First-principles data

At the revTPSS level, Cs<sub>2</sub>KMoBr<sub>6</sub> in Fm-3m, no. 225 shows a net spin moment of 0.30 μB per atom.
According to LDA, the UCoP<sub>2</sub> (100) surface in P4/nmm, no. 129 (slab thickness = 5.5 Å) has a net spin moment of 0.45 μB per atom.
At the v2-sregTM level, LiMn<sub>2</sub>Rh<sub>3</sub> in P4/mmm, no. 123 shows a net spin moment of 1.22 μB per atom.
According to r2SCAN, the Ni<sub>3</sub>Cu<sub>4</sub> (001) surface in C2/m, no. 12 (slab thickness = 15.6 Å) has a net spin moment of 0.22 μB per atom.